First-principles data

compound; space group; system; functional; remark; result
Au single atom + V_Te(top) in free-standing 1H-MoTe₂ monolayer; -; -; rev-vdW-DF2 on r2SCAN+rVV10 geometries; the same calculation in r2SCAN+rVV10 missed its lab check; "maximum binding energy over all sites, relative to the free atom (positive = bound) 3.54 eV; transition-state energy for penetration relative to the free atom 0.20 eV; energy of the most strongly bound site measured from the adatom state on the pristine sheet -2.27 eV; energy at the top of the pass-through path measured from the adatom state on the pristine monolayer 1.46 eV"
SiGe (space group F-43m) doped with 3.7×10²⁰ cm⁻³ In occupying 1.56% of the Si sublattice; -; ordered alloy, periodically repeated neutral dopants, lattice constants fixed at the undoped r2SCAN values, no SOC; DFT-r2SCAN; not checked against measurements; "band velocity at EF normalised to the undoped value after correction for band folding by the dopant array 0.93; unfolded spectral weight at the Fermi level 81 %; In contribution to the band at the Fermi level 5.2 %; host band weight on the substitution site before doping (at the Fermi surface) 0.6 %"
TiN; Fm-3m; Al on Ti's site at the top of the slip by 1/2[1-10] on (110); DFT-r2SCAN; not checked against measurements; "ΔE_seg (site adjacent to the fault plane, nearest position, negative = segregation favored) -0.017 eV; E_seg at the most stable site near the fault, negative for binding -0.077 eV"
the gas-phase dissociative ionization e⁻ + TiCl2(OEt) → TiCl2 + OEt⁺ (rearranged) + 2 e⁻; -; -; r2SCAN-D4//ωB97X-D3(BJ); not checked against measurements; reaction threshold energy from thermochemistry at 0 K 11.01 eV
h-BN-like GaN with 8.33% B substitution on the cation sublattice, layers constrained to be planar; -; epitaxially strained to the (0001) plane of the wurtzite phase at +3% biaxial strain, single Ga₄₄B₄N₄₈ SQS; HSE06 on r2SCAN+rVV10 geometries; this method missed its lab check; calculated Eg (counting any defect levels) 3.15 eV
thiospinel CuIr2S4; Fd-3m; r2SCAN structure; r2SCAN + Boltzmann transport with a constant relaxation time; "this method missed its lab check on Hall coefficients for a constant mean free path; the mean Hall coefficient's sign depends on the scattering that is assumed"; low-field ordinary Hall constant at 295 K (positive if hole-like) -0.570 ×10⁻¹⁰ m³/C
film of HfO₂ on SiO₂-covered Si(001); -; "Si atom (bonded to 1 O at 1.65 Å, 1 Cl at 2.08 Å and 2 Si at 2.29 to 2.31 Å; bonded to the added Cl; 0.8 Å into the Si from the Si/SiO2 interface at the channel's upper face) at a Si dangling bond (backed by two Si and one O) with added Cl (charge 0; 0.2 Å into the Si from the Si/SiO2 interface at the channel's upper face) in a stack"; r2SCAN ΔSCF on HSE06 geometries; "atoms' shifts narrowly missed their lab check; one small model of the interface; the frozen core made Si's shifts 12% too large in test molecules"; Si 2p binding energy shift with respect to the average in the interior of defect-free silicon 1.72 eV
Ta₂Si; I4/mcm; randomly distributed substitutional Ta on Si sites, concentration 19% on the silicon sublattice, 6.2 per 100 sites overall; r2SCAN on PBEsol geometries; many defects may have changed form on relaxing; density of states at the Fermi level 0.63 states/(eV atom)
a-InGaZnO₄ at a low density of 5.53 g/cm³; -; "O atom (bonded to 1 In and 2 Ga; 3.79 Å from the defect) at an O vacancy holding two H (charge +2; as one H on metal and a hydroxyl; the missing O was bonded to 2 In, 1 Ga and 1 Zn; nearest metals Ga at 1.7 Å, Zn at 2.0 Å, In at 2.6 Å, In at 2.9 Å and Ga at 3.1 Å)"; DFT-r2SCAN; "such values missed their lab check; a learned potential made the glass"; "electric quadrupole coupling constant C_Q of the O-17 nucleus 5.50 MHz; asymmetry ηQ of the quadrupole coupling tensor 0.78"
AlSb; F-43m; As on Al's site, neutral, 1e20 defects/cm³; PBEsol (partly with r2SCAN force constants) + T-matrix and Boltzmann transport; "the same calculation in r2SCAN missed its lab check; from a small supercell, whose images affect the defect strongly"; "mean inverse phonon lifetime at 0.5 THz from defect-induced force-constant changes alone 0.37 ns⁻¹; mean inverse phonon lifetime at 1 THz from defect-induced force-constant changes alone 14 ns⁻¹; mean inverse phonon lifetime at 1.5 THz from defect-induced force-constant changes alone 110 ns⁻¹; mean inverse phonon lifetime at 2 THz from defect-induced force-constant changes alone 42 ns⁻¹; mean inverse phonon lifetime at 3 THz from defect-induced force-constant changes alone 14 ns⁻¹"
a-In–Ga–Zn–O with cation ratio In:Ga:Zn = 1:1:4; -; "Zn atom (bonded to 4 O; 2.42 Å from the defect) at interstitial H (charge -1; as a hydroxyl; nearest metals Zn at 2.2 Å, Zn at 2.4 Å, Zn at 2.4 Å, Ga at 2.6 Å and In at 2.9 Å)"; LAK on r2SCAN geometries; "such values missed their lab check; a learned potential made the glass; it may ionize in a larger cell; metals trap two of the electrons, and in HSE06 such forms are almost never as stable as charge +1"; ⁶⁷Zn quadrupolar coupling constant C_Q 10.3 MHz
clean (110) facet of Mo; -; "reaction C2H5S* → C2H5* + S* at a full inhibitor layer of ethanethiol (bound by EtSH → C2H5S* + ½ H2; 5.9 per nm²), slab cell with a surface area of 1.54 nm²"; r2SCAN+rVV10; -; "atoms-in-molecules (AIM) charge of the reacting Mo atom at the transition state 0.26 e; atoms-in-molecules (AIM) charge of the reacting C atom at the transition state -0.17 e; atoms-in-molecules (AIM) charge of the reacting S atom at the transition state -0.75 e"